First-principles data

Ti3AlN4 (titanium aluminum nitride) (space group Pm-3m, No. 221) (on the lattice of Sc3AlN4) was studied in PBEsol, where its calculated E_g equals 0.00 eV. cubic lanthanum aluminate was studied in PBEsol+D3(BJ), where its conduction-band effective mass equals 0.50 mₑ. NiAs-type chromium antimonide (space group P63/mmc, No. 194) (at 15 GPa) was studied in r2SCAN, where its magnetization M equals 1.44 Bohr magnetons per atom. Cs2WTlF6 (cesium tungsten thallium fluoride) (space group Fm-3m, No. 225) was studied in PBEsol, where its formation energy from the elements equals -2.13 eV/atom. Within LDA, intermetallic BeAl (space group P-6m2, No. 187) (at 8 GPa) is found to have a cell volume per atom of 11.5 Å³/atom. Within PET-OMAD-S (machine-learned potential), Ga2BP3 (space group P3m1, No. 156) is found to have a G_VRH of 57.49 GPa, a Hill-averaged Young's modulus of 144.1 GPa, an elastic stiffness c11 of 170.5 GPa, an elastic stiffness c12 of 58.25 GPa, an elastic stiffness c13 of 50.67 GPa and an elastic stiffness c33 of 221.4 GPa. Within EAM (force field), intermetallic Co3Pd2Ni2 (space group R3m, No. 160) (+1.6% biaxial strain in the (0001) plane, other dimensions held) is found to have a strain-induced change in total energy of 7.110 meV per atom and a mean biaxial stress (tension positive) of 5.535 GPa. Within PBE, Pb2BiNbO6 (lead bismuth niobium oxide) (space group P4/mmm, No. 123) is found to have a density of states within about 0.2 eV of the Fermi energy of 0.186 states/eV per atom.